DFT results

Compound & Case & Functional & Remark & M$_{rms}$·V$_{cell}$ for dopant scattering of electrons (q = 0.79 Å⁻¹, states 0.40 eV from E$_{c}$) [eV Å³] \\
\hline
Sn-substituted 4H-SiC (P63mc, 2.78% of Si atoms replaced, dopant density 1.3×10²¹ cm⁻³) & charge-neutral periodic doping, hexagonal site bonded to 4 carbon atoms, cell fixed to the undoped r2SCAN lattice, dopant site symmetry 3m, no spin-orbit interaction & r2SCAN meta-GGA & not checked against measurements; another form is close in energy, and other methods may prefer it & 10 \\